Calculated properties

formula; symmetry; case; method; result; observed
Ge3Te2Se; No. 8; -; r2SCAN+rVV10; calculated least direct gap 0.73 eV; -
rock-salt BiSe; -; -; r2SCAN meta-GGA; energy of formation -0.13 eV per atom; BiSe (P-3m1): formation enthalpy -46.1 kJ/mol (298.15 K)
TlAlO2; R32; -; HSE06 hybrid DFT; calculated band gap 3.31 eV; -
GePS; Pnma; -; HSE06 hybrid DFT; "strongest Raman line above 50 cm⁻¹ in HSE06 308 cm⁻¹; scattering efficiency of the strongest Raman line above 50 cm⁻¹ in HSE06 3220.5 10⁻⁹ per cm and steradian; scattering efficiency of all the Raman lines above 50 cm⁻¹, longitudinal ones aside, in HSE06 11481.4 10⁻⁹ per cm and steradian; share of the strongest Raman line in the spectrum's area, in HSE06 28 %; highest vibration at Γ, without the longitudinal shift, in HSE06 463 cm⁻¹"; -
ZrNb2; No. 227; -; r2SCAN+D4; energy of formation 0.06 eV per atom; -
GaAl(H2S)BrCl5·H2O; P1; gap: G0W0; the Bethe-Salpeter equation (on r2SCAN's bands); "binding energy of the lowest singlet exciton by the Bethe-Salpeter equation 2.087 eV; height of the first bright exciton above the lowest singlet 810 meV; separation of the lowest singlet from the first that isn't dark 0.000 meV; total oscillator strength of the first bright exciton 0.59 per nm³; best-polarised oscillator strength of the first bright exciton 1.8 per nm³; height of the lowest singlet exciton above the lowest triplet 360.8 meV"; -
Ba2Pb2Ti3O10; No. 42; -; r2SCAN with the gap of HSE06, with independent particles; highest principal refractive index at 532 nm 2.48; -
ordered Mg0.6Hg0.1Zn0.3; No. 186; -; r2SCAN, from the optical spectrum; plasma energy of the free electrons 4.33 eV; -
Rb2W3O9(SeO3); P63; -; r2SCAN meta-GGA; "shear modulus 26 GPa; Young's modulus 66 GPa"; -
CaZn2; No. 194; -; r2SCAN with the coupling to phonons; Sommerfeld coefficient γ in r2SCAN 4.05 mJ/(mol K²); -
ordered LiIn0.5Al0.5Si; No. 122; -; r2SCAN+rVV10; net moment 0.00 μB per atom; -
RbSc5Te8; No. 12; -; HSE06 hybrid DFT; "calculated least direct gap 1.23 eV; calculated band gap with spin-orbit coupling 0.77 eV; density 4.94 g/cm³; energy above competing phases -8 meV/atom"; -